Calculated properties

According to DFT (r2SCAN), Ni3AuZn2 intermetallic (P4/mmm) has a unit-cell parameter a of 2.837 Å, a c lattice constant of 9.229 Å, a calculated density of 11.26 g/cc, an average nearest-neighbor distance of 2.488 Å and a min. internuclear distance of 2.444 Å.